DFT results

1. In_i near the amorphous SiO2/amorphous InGaZnO4 interface, model 2, 0.6 Å into the amorphous SiO2 from interface 1, bonded to 6 O at charge +3, bonded to 6 O at charge +1, Fermi level at the VBM of amorphous InGaZnO4, against tetragonal In: r2SCAN (remark: one site in one model; not checked against measurements) formation energy (charge +2) -2.76 eV, formation energy (charge +1) -1.81 eV